monoclinic HfO2(010) between TiN(001) electrodes, N atom (bonded to 5 Ti at 2.09 to 2.21 Å and 1 Hf at 2.16 Å; 3.0 Å from the defect's centre; in the electrode's outer plane) at F on N's site (in the electrode's outer plane) in a stack | r2SCAN ΔSCF (remark: atoms' shifts narrowly missed their lab check; one small model of the interface; the stack has a lower, rebuilt form) | N 1s BE (vs. E_F, calibrated to one measured line) 397.38 eV | N 1s BE shift vs. the mean BE inside the defect-free electrode 0.35 eV
amorphous In-Ga-Zn oxide (In:Ga:Zn = 1:2:1), O atom (bonded to 1 In, 1 Ga and 1 Zn at 1.81 to 2.13 Å), defect-free, quenched sample 6 | r²SCAN (remark: such values missed their lab check; a learned potential made the glass) | ¹⁷O C_Q 3.79 MHz | asymmetry η_Q of the quadrupole coupling tensor 0.45